{"formula": "Ti4InGeC2", "sg": "P-6m2", "xc": "r2SCAN", "reflectance (450 nm) [%]": 44, "reflectance (550 nm) [%]": 51, "reflectance (633 nm) [%]": 50, "reflectance (650 nm) [%]": 51}